AlAu2GaS4 (space group I-4, #82), at 1.5 gigapascals
functional: HSE06@PBE
calculated direct gap Eg,dir: 1.266 eV

C4Ge2Si5Sn (space group Cm, #8), (010) plane strained biaxially by +1.5%
functional: r2SCAN meta-GGA
cell volume per atom: 14.7 A^3/atom

6H-CdI2 (space group P-3m1, #164), +3% (0001) biaxial strain, out-of-plane dimension fixed
functional: PET-OMAD-S+D3(BJ) (machine-learned potential)
remark: without LO-TO splitting
highest Γ-point phonon frequency: 140 cm⁻¹

TaNb2WRu2 (space group P4mm), +1.5% biaxial strain in the (110) plane
functional: SevenNet-l3i5 (machine-learned potential)
E_strained − E_unstrained: 5.198 meV/atom
average in-plane stress (σxx + σyy)/2 (tensile > 0): 3.279 GPa

LaO6RuSr2 (space group R-3, #148)
functional: GGA-PBEsol
remark: not the ground state
bulk modulus B0: 127 GPa

Be3O4Zn (space group Amm2, #38), +2.4% shear deformation between [001] and [010]
functional: GGA-PBEsol
calculated Eg: 3.57 eV

GaAl2Sb3 (space group P3m1), -2.4% uniaxial strain along [0001]
functional: PET-OMAD-S (machine-learned potential)
remark: without LO-TO splitting
highest Γ-point phonon frequency: 332 cm⁻¹

C15 Co2Ta (space group Fd-3m, #227)
functional: GGA-PBE
max. atomic spin moment ms: 0.367 μ_B